Computed values

r2SCAN run on trigonal TiAl7B4 [P-3m1] finished: mass density = 3.08 g/cm^3, decomposition energy (negative if stable) = 80 meV atom⁻¹, E_coh = 4.76 eV per atom, density of states at the Fermi level = 0.27 per eV per atom
r2SCAN+rVV10 run on rhombohedral KNaPb2 [R-3m] finished: mass density = 5.68 g/cm^3, decomposition energy (negative if stable) = 81 meV atom⁻¹, E_coh = 2.28 eV per atom, density of states at the Fermi level = 0.15 per eV per atom
r2SCAN run on orthorhombic AgTaS3 [Cmcm] finished: mass density = 6.86 g/cm^3, decomposition energy (negative if stable) = 0 meV atom⁻¹, E_coh = 4.74 eV per atom [lab value: AgTaS3 (phase not stated): density 6.82 g/cm³ (orthorhombic, layered)]
r2SCAN+rVV10 run on NiRhBi6 [Pmc21] finished: mass density = 11.12 g/cm^3, decomposition energy (negative if stable) = 23 meV atom⁻¹, E_coh = 3.32 eV per atom, density of states at the Fermi level = 0.38 per eV per atom